Computed values

Task: estimate the transition-state theory on r2SCAN+rVV10 result for the reaction Mo(NtBu)2(NMe2)2 → Mo(NtBu)(NMe2)2* + NtBu* (Mo(NtBu)2(NMe2)2 = bis(tert-butylimido)bis(dimethylamido)molybdenum) at a full inhibitor layer of pyridine (bound by pyridine → C5H4N* + ½ H2; 4.6 per nm²), less one molecule per cell, on clean Mo(110) (surface cell area 1.54 nm², p = 10 Pa) (remark: not checked against measurements; from a constrained structure, not a true saddle; its electronic state is in doubt; the final products' energy is unknown; the inhibitors move aside, over an unknown barrier; with estimated vibrations).
Answer: lg(r_net / s⁻¹) per site, competing pathways excluded, T = 150 °C -52.5, lg(r_net / s⁻¹) per site, competing pathways excluded, T = 250 °C -43.7 and lg(r_net / s⁻¹) per site, competing pathways excluded, T = 350 °C -37.7

Q: What does transition-state theory on HSE06-D3(BJ)//r2SCAN+rVV10 give for the reaction Ru(tmm)(CO)3 → Ru(tmm)(CO)2* + CO (Ru(tmm)(CO)3 = tricarbonyl(trimethylenemethane)ruthenium) on hydrogen-passivated Si0.5Ge0.5(100)-(2×1) surface with a single H on every dimer atom (surface cell area 1.22 nm², p = 10 Pa) (remark: r2SCAN+rVV10 missed its lab check on sticking probabilities; one random arrangement of the alloy; with estimated vibrations)?
A: The lg(r_net / s⁻¹) per site, competing pathways excluded, T = 150 °C is -17.4, the lg(r_net / s⁻¹) per site, competing pathways excluded, T = 250 °C is -14.2, the lg(r_net / s⁻¹) per site, competing pathways excluded, T = 350 °C is -12.0 and the lg(r_net / s⁻¹) per site, competing pathways excluded, T = 450 °C is -10.4.

Q: What does transition-state theory on optB88-vdW//r2SCAN+rVV10 give for the reaction O-H* + GeH4 → O-GeH3* + H2 on methylated amorphous SiO2 with 2.8 Si-CH3/nm² and 1.4 OH/nm² (model of SiOCH) (surface cell area 1.45 nm², p = 10 Pa) (remark: r2SCAN+rVV10 missed its lab check on sticking probabilities; one patch of a glass that a learned potential made; the slab may have a lower form)?
A: The lg(r_net / s⁻¹) per site, competing pathways excluded, T = 150 °C is -16.6, the lg(r_net / s⁻¹) per site, competing pathways excluded, T = 250 °C is -13.2, the lg(r_net / s⁻¹) per site, competing pathways excluded, T = 350 °C is -10.8 and the lg(r_net / s⁻¹) per site, competing pathways excluded, T = 450 °C is -9.0.

Task: estimate the transition-state theory on r2SCAN+rVV10 result for the reaction HfCp(NMe2)3 → Hf(C5H5)(NMe2)2* + NMe2* (HfCp(NMe2)3 = (cyclopentadienyl)tris(dimethylamido)hafnium) at a full inhibitor layer of 3-hexyne (bound by hexyne → C6H9* + ½ H2; 3.2 per nm²) on clean Ru(0001) (surface cell area 1.57 nm², p = 10 Pa) (remark: not checked against measurements; from a constrained structure, not a true saddle; the final products' energy is unknown; the inhibitors move aside, over an unknown barrier; with estimated vibrations).
Answer: lg(r_net / s⁻¹) per site, competing pathways excluded, T = 150 °C -38.8, lg(r_net / s⁻¹) per site, competing pathways excluded, T = 250 °C -32.7 and lg(r_net / s⁻¹) per site, competing pathways excluded, T = 350 °C -28.5

Task: estimate the transition-state theory on optB88-vdW//r2SCAN+rVV10 result for the reaction O-H* + MoF6 → O-MoF5* + HF on amorphous Ta2O5 with 4.7 OH per 100 Å² of surface (surface cell area 1.27 nm², p = 10 Pa) (remark: r2SCAN+rVV10 missed its lab check on sticking probabilities; a lower path may exist; a proton moves first, over the path's highest saddle; includes a surface proton's move; one patch of a glass that a learned potential made; other bonds change too; the slab has a lower form).
Answer: lg(r_net / s⁻¹) per site, competing pathways excluded, T = 150 °C 4.2, lg(r_net / s⁻¹) per site, competing pathways excluded, T = 250 °C 4.2, lg(r_net / s⁻¹) per site, competing pathways excluded, T = 350 °C 4.0 and lg(r_net / s⁻¹) per site, competing pathways excluded, T = 450 °C 3.7

Task: estimate the transition-state theory on r2SCAN+rVV10 result for the reaction O-H* + Ru(tmm)(CO)3 → O-Ru(CO)3(tmm·H)* (Ru(tmm)(CO)3 = tricarbonyl(trimethylenemethane)ruthenium) at a full inhibitor layer of butanethiol (bound by BuSH + OH* → C4H9S* + H2O; 5.2 per nm²) on amorphous InGaZnO4 with 6.9 OH per 100 Å² of surface (surface cell area 1.16 nm², p = 10 Pa) (remark: not checked against measurements; from a constrained structure, not a true saddle; one patch of a glass that a learned potential made; the final products' energy is unknown; the slab has a lower form; with estimated vibrations).
Answer: lg(r_net / s⁻¹) per site, competing pathways excluded, T = 150 °C -54.8, lg(r_net / s⁻¹) per site, competing pathways excluded, T = 250 °C -44.5 and lg(r_net / s⁻¹) per site, competing pathways excluded, T = 350 °C -37.5

Task: estimate the transition-state theory on HSE06-D3(BJ)//r2SCAN+rVV10 result for the reaction O-H* + Ru(EtCp)2 → O-Ru(EtCp)* + EtCpH (Ru(EtCp)2 = bis(ethylcyclopentadienyl)ruthenium) at a full inhibitor layer of (dimethylamino)trimethylsilane (bound by SiMe3(NMe2) + H* → SiC3H9* + C2H7N; 2.0 per nm²), less one molecule per cell, on β-Si3N4(0001) with 6.0 OH and 6.0 NH per nm² (1.50 nm² cell, gas at 10 Pa) (remark: not checked against measurements; from a constrained structure, not a true saddle; the slab has a lower form; with estimated vibrations).
Answer: lg(r_net / s⁻¹) per site, competing pathways excluded, T = 150 °C -15.9, lg(r_net / s⁻¹) per site, competing pathways excluded, T = 250 °C -11.8 and lg(r_net / s⁻¹) per site, competing pathways excluded, T = 350 °C -9.1

Q: What does transition-state theory on rev-vdW-DF2//r2SCAN+rVV10 give for the reaction [C4H12NSi]* + Hf(NMe2)4 → NMe2* + [C4H12NSi]Hf(NMe2)3* (Hf(NMe2)4 = tetrakis(dimethylamido)hafnium) at a full inhibitor layer of bis(dimethylamino)dimethylsilane (bound by SiMe2(NMe2)2 → SiC4H12N* + C2H6N*; 1.3 per nm²) on clean (001) surface of C54-TiSi2 (surface cell area 1.57 nm², p = 10 Pa) (remark: not checked against measurements; from a constrained structure, not a true saddle; other bonds change too; the final products' energy is unknown; the slab has a lower form; with estimated vibrations)?
A: The lg(r_net / s⁻¹) per site, competing pathways excluded, T = 150 °C is -45.0, the lg(r_net / s⁻¹) per site, competing pathways excluded, T = 250 °C is -37.8 and the lg(r_net / s⁻¹) per site, competing pathways excluded, T = 350 °C is -32.9.

Task: estimate the transition-state theory on r2SCAN+rVV10 result for the reaction O-H* + Hf(OtBu)4 → O-Hf(OtBu)3* + tBuOH (Hf(OtBu)4 = tetrakis(tert-butoxo)hafnium) on Cu2O(100) surface bearing 5.6 bridging OH groups per nm², representing the native oxide of copper (surface cell area 1.43 nm², p = 10 Pa) (remark: this method missed its lab check on sticking probabilities; crowded by its periodic images; includes a rearrangement of the surface).
Answer: lg(r_net / s⁻¹) per site, competing pathways excluded, T = 150 °C 4.1, lg(r_net / s⁻¹) per site, competing pathways excluded, T = 250 °C 4.0, lg(r_net / s⁻¹) per site, competing pathways excluded, T = 350 °C 3.1 and lg(r_net / s⁻¹) per site, competing pathways excluded, T = 450 °C 1.9

Task: estimate the transition-state theory on ωB97M-V//r2SCAN+rVV10 result for the reaction Ge-H* + SiH4 → Ge-SiH3* + H2 on Ge(100)-(2×1) with two H per dimer, one on each dimer atom (surface cell area 1.28 nm², p = 10 Pa) (remark: r2SCAN+rVV10 missed its lab check on sticking probabilities; other bonds change too).
Answer: lg(r_net / s⁻¹) per site, competing pathways excluded, T = 150 °C -21.7, lg(r_net / s⁻¹) per site, competing pathways excluded, T = 250 °C -17.1, lg(r_net / s⁻¹) per site, competing pathways excluded, T = 350 °C -14.0 and lg(r_net / s⁻¹) per site, competing pathways excluded, T = 450 °C -11.7

Task: estimate the transition-state theory on r2SCAN+rVV10 result for the reaction [C2H3O2]* + HfCl4 → Cl* + [C2H3O2]HfCl3* at a full inhibitor layer of acetic acid (bound by AcOH → C2H3O2* + ½ H2; 6.7 per nm²) on clean Cu(111) (surface cell area 1.48 nm², p = 10 Pa) (remark: not checked against measurements; the product can fall back, so it assumes a further step that takes 1 s; with estimated vibrations).
Answer: lg(r_net / s⁻¹) per site, competing pathways excluded, T = 150 °C 3.2, lg(r_net / s⁻¹) per site, competing pathways excluded, T = 250 °C 0.4 and lg(r_net / s⁻¹) per site, competing pathways excluded, T = 350 °C -1.6

Task: estimate the transition-state theory on optB88-vdW//r2SCAN+rVV10 result for the reaction [C4H9S]* + Mo(NMe2)4 → NMe2* + [C4H9S]Mo(NMe2)3 (Mo(NMe2)4 = tetrakis(dimethylamido)molybdenum) at a full inhibitor layer of butanethiol (bound by BuSH → C4H9S* + ½ H2; 5.6 per nm²), less one molecule per cell, on bare TiN(100) slab (surface cell area 1.78 nm², p = 10 Pa) (remark: not checked against measurements; from a constrained structure, not a true saddle; its electronic state is in doubt; the final products' energy is unknown; the reference layer relaxed to a lower form; with estimated vibrations).
Answer: lg(r_net / s⁻¹) per site, competing pathways excluded, T = 150 °C -43.6, lg(r_net / s⁻¹) per site, competing pathways excluded, T = 250 °C -36.6 and lg(r_net / s⁻¹) per site, competing pathways excluded, T = 350 °C -31.8

Task: estimate the transition-state theory on rev-vdW-DF2//r2SCAN+rVV10 result for the reaction O-H* + Mo(PhEt)2 → O-Mo(PhEt)(PhEt·H)* (Mo(PhEt)2 = bis(ethylbenzene)molybdenum) at a full inhibitor layer of (dimethylamino)trimethylsilane (bound by SiMe3(NMe2) + H* → SiC3H9* + C2H7N; 2.7 per nm²), less one molecule per cell, on amorphous Al2O3 with 7.2 OH per 100 Å² of surface (surface cell area 1.11 nm², p = 10 Pa) (remark: not checked against measurements; crowded by its periodic images; one patch of a glass that a learned potential made; the product can fall back, so it assumes a further step that takes 1 s; the slab has a lower form; with estimated vibrations).
Answer: lg(r_net / s⁻¹) per site, competing pathways excluded, T = 150 °C -21.9, lg(r_net / s⁻¹) per site, competing pathways excluded, T = 250 °C -20.9 and lg(r_net / s⁻¹) per site, competing pathways excluded, T = 350 °C -20.1

Q: What does transition-state theory on r2SCAN+rVV10 give for the reaction HexSH → C6H13S* + H* (by S-H scission; HexSH = hexanethiol) on amorphous HfO2 with 6.7 OH per 100 Å² of surface (surface cell area 1.19 nm², p = 10 Pa) (remark: this method missed its lab check on sticking probabilities; one patch of a glass that a learned potential made; other bonds change too; the product can fall back, so it assumes a further step that takes 1 s; with estimated vibrations)?
A: The lg(r_net / s⁻¹) per site, competing pathways excluded, T = 150 °C is -3.3, the lg(r_net / s⁻¹) per site, competing pathways excluded, T = 250 °C is -5.4, the lg(r_net / s⁻¹) per site, competing pathways excluded, T = 350 °C is -6.9 and the lg(r_net / s⁻¹) per site, competing pathways excluded, T = 450 °C is -7.9.

Task: estimate the transition-state theory on rev-vdW-DF2//r2SCAN+rVV10 result for the reaction CoCp2 → C10H9Co* + H* (by C-H scission; CoCp2 = bis(cyclopentadienyl)cobalt) at a full inhibitor layer of (dimethylamino)trimethylsilane (bound by SiMe3(NMe2) → SiC5H14N* + ½ H2; 2.0 per nm²), less one molecule per cell, on bare Co(0001) (1.47 nm² cell, gas at 10 Pa) (remark: not checked against measurements; assumes that the H is carried off; its electronic state is in doubt; with estimated vibrations).
Answer: lg(r_net / s⁻¹) per site, competing pathways excluded, T = 150 °C 4.3, lg(r_net / s⁻¹) per site, competing pathways excluded, T = 250 °C 4.2 and lg(r_net / s⁻¹) per site, competing pathways excluded, T = 350 °C 4.2

Task: estimate the transition-state theory on rev-vdW-DF2//r2SCAN+rVV10 result for the reaction O-H* + HfCl4 → O-HfCl3* + HCl on amorphous WO3 with 4.1 OH per nm² (a model of tungsten's native oxide) (1.46 nm² cell, gas at 10 Pa) (remark: this method missed its lab check on sticking probabilities; one patch of a glass that a learned potential made).
Answer: lg(r_net / s⁻¹) per site, competing pathways excluded, T = 150 °C 4.2, lg(r_net / s⁻¹) per site, competing pathways excluded, T = 250 °C 4.1, lg(r_net / s⁻¹) per site, competing pathways excluded, T = 350 °C 3.9 and lg(r_net / s⁻¹) per site, competing pathways excluded, T = 450 °C 3.6

Task: estimate the transition-state theory on HSE06-D3(BJ)//r2SCAN+rVV10 result for the reaction Ru(tmm)(CO)3 → Ru(tmm)(CO)2* + CO (Ru(tmm)(CO)3 = tricarbonyl(trimethylenemethane)ruthenium) at a full inhibitor layer of butylphosphonic acid (bound by BuPO3H2 + H* → PC4H10O3* + H2; 5.1 per nm²), less one molecule per cell, on Si(100)-(2×1) with two H per dimer, one on each dimer atom (surface cell area 1.18 nm², p = 10 Pa) (remark: not checked against measurements; from a constrained structure, not a true saddle; the final products' energy is unknown; with estimated vibrations).
Answer: lg(r_net / s⁻¹) per site, competing pathways excluded, T = 150 °C -69.0, lg(r_net / s⁻¹) per site, competing pathways excluded, T = 250 °C -55.7 and lg(r_net / s⁻¹) per site, competing pathways excluded, T = 350 °C -46.6

Task: estimate the transition-state theory on rev-vdW-DF2//r2SCAN+rVV10 result for the reaction O-[C4H12NSi]* + MoO2Cl2 → O-MoOCl2(O[C4H12NSi])* at a full inhibitor layer of bis(dimethylamino)dimethylsilane (bound by SiMe2(NMe2)2 + H* → SiC4H12N* + C2H7N; 2.0 per nm²), less one molecule per cell, on amorphous TiO2 with 4.1 OH per 100 Å² of surface (surface cell area 1.46 nm², p = 10 Pa) (remark: not checked against measurements; one patch of a glass that a learned potential made; the product can fall back, so it assumes a further step that takes 1 s; with estimated vibrations).
Answer: lg(r_net / s⁻¹) per site, competing pathways excluded, T = 250 °C -5.9, lg(r_net / s⁻¹) per site, competing pathways excluded, T = 400 °C -7.9 and lg(r_net / s⁻¹) per site, competing pathways excluded, T = 550 °C -9.1

Task: estimate the transition-state theory on rev-vdW-DF2//r2SCAN+rVV10 result for the reaction Hf(NMe2)4 → C8H23HfN4* + H* (by C-H scission; Hf(NMe2)4 = tetrakis(dimethylamido)hafnium) at a full inhibitor layer of acetylacetone (enol) (bound by Hacac → C5H7O2* + ½ H2; 2.7 per nm²) on clean W(110) (surface cell area 1.48 nm², p = 10 Pa) (remark: not checked against measurements; a product has no bond to the surface, and might desorb; an unconfirmed saddle; assumes that the H is carried off; with estimated vibrations).
Answer: lg(r_net / s⁻¹) per site, competing pathways excluded, T = 150 °C -19.6, lg(r_net / s⁻¹) per site, competing pathways excluded, T = 250 °C -17.2 and lg(r_net / s⁻¹) per site, competing pathways excluded, T = 350 °C -15.5